DFT results

Q: What does r²SCAN give for Sn at the Σ11 STGB (boundary plane (113), tilt axis [1-10]) in fcc Rh (with 1.19 solute atoms per square nanometre) (remark: this method missed its lab check)?
A: The segregation energy at the most stable site, relative to the most stable site in bulk Rh (negative = bound) is -0.29 eV.

Task: estimate the PBEsol result for F diffusion along the coincidence interface of Rh(111) with N-terminated TiN(111) (matched at 16:13 surface cells, rotated by 13.9°, TiN strained by -0.4% and -0.4%) (remark: the same calculation in r2SCAN missed its lab check; an idealized interface; metastable, as the host can rebuild around the defect; some host atoms leave their sites in the lowest form).
Answer: segregation energy, E_seg, with respect to the most stable bulk site in Rh (negative for attraction) -1.62 eV